First-principles data

## amorphous multicomponent oxide with In, Ga and Zn cations in a mole ratio of 2:3:1, Ga atom (bonded to 4 O at 1.79 to 1.88 Å), defect-free quenched configuration #7
LAK on r2SCAN geometries results
remark: such values missed their lab check; a learned potential made the glass
⁷¹Ga quadrupole coupling constant (C_Q): -17.3 MHz